Calculated properties

Within PBEsol on HSE06 geometries, the N(O)–Al(Hf) complex in baddeleyite-type hafnium oxide (charge +3, spin 1/2, on the O site with 3 Hf at a mean 2.08 Å, about C1 symmetry, nucleus: Hf with 6 O at 2.00 to 2.24 Å and 1 N at 2.84 Å, 2.84 Å from the atom with the most spin) is found to have a Voronoi spin population of the atom of 0.019 electrons.
Within r²SCAN on HSE06 geometries, the B(C)–B(C) complex in 4H-silicon carbide (4H polytype, charge +1, spin 1/2, on the quasi-cubic site of C and the quasi-cubic site of C, about C1 symmetry, nucleus: C with 4 Si at 1.88 to 1.90 Å, 3.24 Å from the atom with the most spin) (remark: probably depends on the cell's size) is found to have a Voronoi spin population of the atom of 0.038 electrons.
Sn on Si's site next to interstitial F in α-quartz SiO2 (P3221) (charge 0, spin 1/2, about C1 symmetry, nucleus: Si with 4 O at 1.59 to 1.68 Å, 1.68 Å from the atom with the most spin) was studied in PBEsol on HSE06 geometries (remark: HSE06, which gave the structure, may spread the hole too far), where its Voronoi spin population of the atom equals -0.001 electrons.
The O(i)–Pt(Si) complex in silicon (Si) (charge -1, spin 1/2, about Cs symmetry, nucleus: Si with 4 Si at 2.33 to 2.37 Å, 3.99 Å from the atom with the most spin, mean of 2 alike) was studied in DD-PBE0 on HSE06 geometries (remark: sensitive to the k-mesh), where its Voronoi spin population of the atom equals 0.021 electrons.
Within DD-PBE0 on HSE06 geometries, Mg on Sn's site in rutile SnO2 (P42/mnm) (charge 0, spin 1, about C2v symmetry, nucleus: Sn with 6 O at 2.01 to 2.08 Å, 4.68 Å from the atom with the most spin, mean of 2 alike) is found to have a Voronoi spin population of the atom of 0.000 electrons.
The O(i)–Vac(Si) complex in beta-silicon nitride (P63/m, #176) (charge -3, spin 1/2, about Cs symmetry, nucleus: Si with 4 N at 1.72 to 1.75 Å, 2.47 Å from the atom with the most spin, mean of 2 alike) was studied in HSE06 hybrid DFT, where its Voronoi spin population of the atom equals 0.015 electrons, its p contribution to the site's PAW-sphere spin magnetisation equals 0.003 electrons and its d-orbital spin population in the atom's PAW sphere equals 0.005 electrons.
The Vac(Ga)–Vac(As) complex in gallium arsenide (GaAs) (charge -1, spin 1/2, about Cs symmetry, nucleus: Ga with 3 As at 2.40 to 2.41 Å, 4.24 Å from the atom with the most spin, mean of 2 alike) was studied in r²SCAN on HSE06 geometries (remark: this charge is never the stable one), where its Voronoi spin population of the atom equals 0.088 electrons.